{"compound": "amorphous InGaZnO4", "system": "Zn atom (bonded to 4 O; 2.98 Å from the defect) at an O vacancy (charge 0; the missing O was bonded to 1 In and 2 Ga; nearest metals Ga at 1.6 Å, Ga at 1.8 Å, In at 2.3 Å, Zn at 2.9 Å and Zn at 3.0 Å)", "method": "LAK on r2SCAN geometries", "remark": "such values missed their lab check; a learned potential made the glass", "QCC C_Q for Zn-67 [MHz]": -24.1}